Calculated properties

At the G0W0 from r2SCAN level, tetragonal Cd₂GeSiP₄ (space group I4̄, No. 82) (start: r²SCAN) shows a min. E_g^dir (G0W0, r2SCAN start) of 2.21 eV and a smallest vertical gap minus band gap by single-shot GW on r2SCAN orbitals of 0.05 eV.

According to r2SCAN+U, the (001) surface of NaMn2FeO6 (space group C2/m) has a specific surface energy of 0.40 J m-2.

At the PBEsol, with HSE06's band energies level, tetragonal HgBeTe₂ (space group I4̄2d, No. 122) (carriers: electrons) (remark: not converged) shows a μ_e ∥ c in a uniaxial crystal of 150 cm2/V·s.

At the r2SCAN level, tetragonal LiGaO₂ (space group P4₁2₁2, No. 92) shows a bulk modulus B_0 of 93 GPa.

At the r2SCAN level, hexagonal MoRe₂B₆ (space group P6₃/mmc, No. 194) shows a TDDFT absorption depth at 30.4 nm of 21.4 nm, a TDDFT absorption depth at 58.4 nm of 5.6 nm, a R(30.4 nm) from TDDFT of 0.83 % and a R(58.4 nm) from TDDFT of 47.7 %.

At the r2SCAN level, Rb4KBa (space group P4/mmm) shows a ρ of 1.67 g/cc, an E_hull (compound itself excluded from the hull) of 45 meV/atom, a cohesive energy of 0.94 eV atom⁻¹ and an electronic density of states at the Fermi level N(E_F) of 0.91 per eV per atom.

According to r2SCAN, spinel Zn₂SiO₄ has a ρ of 5.48 g/cc, an E_hull (compound itself excluded from the hull) of 100 meV/atom and a cohesive energy of 4.87 eV atom⁻¹. Experimentally, Zn2SiO4 (willemite, R-3) has a density of 3.9 g/cm³.

According to r2SCAN, hexagonal ZrNb₂C₃ (space group P6₃/mmc, No. 194) has a ρ of 7.22 g/cc, an E_hull (compound itself excluded from the hull) of 102 meV/atom, a cohesive energy of 7.57 eV atom⁻¹ and an electronic density of states at the Fermi level N(E_F) of 0.29 per eV per atom.

According to evGW0 from r2SCAN, cubic MgGa₂S₄ (space group Fd3̄m, No. 227) has an evGW0 direct band gap of 2.85 eV.

According to r2SCAN, with a whole hole, MgCo2O4 (space group Fd-3m) (element: O, hole: whole) has an energy of the first inflection in the oxygen K-edge XANES in the full core-hole (FCH) approximation of 530.7 eV, an O K-edge first-peak energy with a full core hole of 531.1 eV, an O K-edge XANES first-peak cross section (full core hole) of 1.461 Mb and a photon energy of the most intense O 1s NEXAFS resonance with a full core hole of 531.1 eV.

At the r2SCAN level, rhombohedral MgSb₂Se₄ (space group R3̄m, No. 166) shows a magnetic moment per atom of 0.00 μ_B/atom.

At the r2SCAN level, orthorhombic ZnAl₂As₂Te (space group Pmn2₁, No. 31) shows an enthalpy of formation of -0.58 eV atom⁻¹.

At the HSE06 level, cubic SnPo (space group P2₁3, No. 198) shows a calculated minimum direct energy gap of 0.96 eV.

At the r2SCAN level, monoclinic Mg₃Cd₅SbN (space group Cm, No. 8) shows a magnetic moment per atom of 0.00 μ_B/atom.

According to r2SCAN, the monoclinic ZrMo₂N₄(010) surface (space group Cc, No. 9) has a specific surface energy of 2.77 J m-2.

At the Boltzmann equation in PET-MAD, on a structure that the potential relaxed and DFT didn't level, KGa2Al3SnP6 (space group P3m1) (temperature: 300) shows an average κ_L at 300 K (MLIP, BTE) of 12.83 W/(m·K), a lattice thermal conductivity (LTC) along the highest-LTC direction, MLFF-based BTE, 300 K of 17.77 W/(m·K), a smallest eigenvalue of κ_lat (ML potential, phonon BTE, T = 300 K) of 2.95 W/(m·K), a MLIP-based Boltzmann-transport lattice thermal conductivity anisotropy (highest/lowest direction) at 300 K of 6.03, an average lattice thermal conductivity without isotope scattering at 300 K from the Boltzmann transport equation with a machine-learned interatomic potential of 13.37 W/(m·K) and an average phonon linewidth-to-frequency ratio at 300 K from the Boltzmann transport equation with a machine-learned interatomic potential of 0.56 %.

According to Boltzmann equation in r2SCAN+rVV10, zincblende MgSe (space group F4̄3m, No. 216) (temperature: 300) has an isotropically averaged lattice contribution to the thermal conductivity at 300 K (vdW-corrected r2SCAN) of 25.4 W/(m·K), a r2SCAN BTE phonon thermal conductivity κ_ph in the direction of poorest heat conduction at 300 K of 25.41 W/(m·K), a ratio of κ_L in the most conductive direction to that in the least conductive at 300 K (Boltzmann transport, r²SCAN) of 1.00, a ⟨Γ/ω⟩ (phonon BTE, r2SCAN, 300 K) of 0.69 % and a Wigner coherence term as a fraction of the total lattice thermal conductivity at 300 K (r2SCAN, Boltzmann transport) of 0.69 %.

According to r2SCAN, the cubic Zr₃TaN₄(310) surface (space group Pm3̄m, No. 221) has a specific surface energy of 1.94 J m-2.

According to r2SCAN, the rhombohedral TlPbZrTaO₆(011̄2) surface (space group R3m, No. 160) has a specific surface energy of 0.83 J m-2.

At the r2SCAN+U with independent particles and r2SCAN+U's gap, where absorption reaches 1 per μm level, monoclinic Lu₂CuMnO₆ (space group P2₁/c, No. 14) (remark: by direct transitions alone, 0.34 eV above the indirect gap) shows a photon energy at α = 1 × 10⁴ cm⁻¹ of 1.54 eV.

According to HSE06+D3, rhombohedral BiSiTe₃ (space group R3̄, No. 148) has a mean atomic volume of 31.1 Å³ per atom.

According to PBEsol, rhombohedral Mg₁₃GeO₁₂ (space group R3̄m, No. 166) has a bulk modulus B_0 of 141 GPa.

According to r2SCAN, orthorhombic Rb₂Ag₅Au₅ (space group Pmmm, No. 47) has an electron-phonon resistivity at 300 K of 10.9 uOhm cm.

According to r2SCAN, trigonal ZnAl₄P₄S (space group P3m1, No. 156) (temperature: 300, grain: 20) has a lattice thermal conductivity along the most conductive direction at 300 K (BTE, r2SCAN) of 33.65 W/(m·K), an average LTC at 300 K excluding isotope scattering, from r2SCAN Boltzmann transport calculations of 27.93 W/(m·K), a r2SCAN BTE 4ph share of heat-carrying phonon scattering at T = 300 K of 9.9 %, a phonon MFP at 50% of cumulative κ_L at 300 K from the Boltzmann transport equation with r2SCAN of 93.1 nm, a κ_L along a at 300 K (BTE, r2SCAN) of 33.65 W/(m·K) and a b-axis κ_l at T = 300 K obtained by solving the BTE with the r²SCAN functional of 33.65 W/(m·K).